Simulation summary

Compound, System, Theory, Remark, ¹¹⁵In nuclear quadrupole coupling constant (C_Q) [MHz]
"InGaZnO4 (amorphous, quench rate = 270 K/ps)", "In atom (bonded to 5 O; 3.39 Å from the defect) at interstitial H (charge -1; as a hydroxyl; nearest metals Zn at 2.4 Å, Zn at 2.5 Å, Ga at 2.5 Å, Zn at 2.9 Å and Zn at 3.1 Å)", HSE06 on r2SCAN geometries, "such values missed their lab check, which had only other elements; a learned potential made the glass; metals trap two of the electrons, and in HSE06 such forms are almost never as stable as charge +1", -154